DFT results

When monoclinic Na₂ZnSiSe₂S₂ (C2) is calculated with DFT-HSE06 (remark: doubtful: it relaxed to a cell whose proportions differ from the given one's by over 8%), the aggregate shear-wave velocity V_S is 1.977 km/s and the Debye temperature (elastic) is 228.7 K.
We ran GAM on HfGe3O8 (P2/m) and found that its calculated E_g^dir is 1.365 eV.